Formula; System; Theory; Remark; Energy of the heaped or upright form less the flat-lying form [eV]
Ni_4 cluster on monolayer MoSe2; adsorption only, no surface reaction; GGA-PBEsol; "the same calculation in r2SCAN+rVV10 missed its lab check; rests on an intact structure that is metastable against reacting with the surface"; -0.31
Ir3 cluster on Ir(111); adsorption only, no surface reaction; GGA-PBEsol; the same calculation in r2SCAN+rVV10 missed its lab check; 1.48